Calculated properties

α-cristobalite SiO2(101) with 4.9 single silanols per nm², band of the antisymmetric Ru-C stretch of CH bonded to two C and Ru (mixed with the skeletal bend at CH bonded to two C and Ru; one mode per cell) at the reacting site before the step O-Ru(C5H5)* + H2O + H2O → O-Ru(OH)* + CpH + H2O (earlier: RuCp2 binds at O-H and loses Cp as CpH), 1.6 nm² cell by DFT (PBEsol) (remark: not checked against measurements) → infrared intensity per cell for polarization perpendicular to the surface 1.3 km/mol
hydrogen-terminated silicon (100)-(2×1) with one hydrogen atom at each end of every dimer, band of the rock of CH3 bonded to N (mixed with the rock of CH3 bonded to C; the higher in wavenumber of 2 such; one mode per cell) at the reacting site after the step Si-H* + Hf(NEtMe)4 → Si-NEtMe* + HfH(NEtMe)3, 1.2 nm² cell by r2SCAN+rVV10 (remark: not checked against measurements; the product may have lower forms) → infrared intensity per cell for polarization perpendicular to the surface 4.9 km/mol